optB88-vdW//rev-vdW-DF2 gives COOH adsorbed on Mo(321) precovered with 5.4 I per nm² (1.11 nm² cell) (remark: the same calculation in rev-vdW-DF2 missed its lab check on clean surfaces) an E<sub>f</sub> [H<sub>2</sub>O(g)/CH<sub>4</sub>(g)/H<sub>2</sub>(g) reference] of 1.37 eV and a ΔΔE_ads vs. clean surface (positive = weaker binding) of 1.05 eV.
HISS predicts that interstitial H near the interface of GeO2 on Ge(111) (1.5 Å into the amorphous GeO2 from interface 1, bonded to 1 O at charge +1, bonded to 1 O at charge -1, Fermi level at the VBM of Ge, against H2 molecules) (remark: one site in one model; the H stays a proton, with its electrons on the stack's own atoms; not checked against measurements) has an E^f (q = 0) of 0.23 eV and an E^f (q = -1) of 1.08 eV.
r²SCAN+rVV10//rev-vdW-DF2 gives Ni(dmap) adsorbed on Ni/Si-terminated NiSi(111) precovered with 13.0 Si per nm² (1.54 nm² cell, dmap: 1-dimethylamino-2-propoxide) (remark: the same calculation in rev-vdW-DF2 missed its lab check on clean surfaces; the surface itself rearranges; the search may have missed a lower arrangement of the layer) a formation energy with Ni(s), CH<sub>4</sub>(g), H<sub>2</sub>O(g), NH<sub>3</sub>(g) and H<sub>2</sub>(g) as reference species of 1.99 eV.
rev-vdW-DF2 predicts that atomic O on Si-terminated NiSi<sub>2</sub>(111) with 15.6 Si per nm² preadsorbed (simulation cell of 1.15 nm² in the surface plane) (remark: this method missed its lab check on clean surfaces) has a formation energy w.r.t. H<sub>2</sub>O(g) + H<sub>2</sub>(g) of -0.70 eV and a ΔΔE_ads vs. clean surface (positive = weaker binding) of -0.64 eV.